Computed values

| crystal | symmetry | system | functional | remark | result |
|---|---|---|---|---|---|
| gas-phase dissociation W(OMe)⁻ → W⁻ + OCH3 | - | - | ωB97M-V//ωB97X-D3(BJ) | not checked against measurements; includes a large, rough spin-orbit shift | dissociation energy (T = 0 K) 3.80 eV |
| ZrSi2 | Cmcm, no. 63 | point defect B(Si), Si 4c site with nearest-neighbor Si at 2.60 Å | r²SCAN | not checked against measurements | ΔEf relative to the most stable B site (Zr-rich limit set by E_f = 0 for a native defect) 1.36 eV; ΔEf relative to the most stable B site (Si-rich limit set by E_f = 0 for a native defect) 1.36 eV; formation energy above that of the most favorable B site, for chemical potentials at the middle of their allowed range 1.36 eV |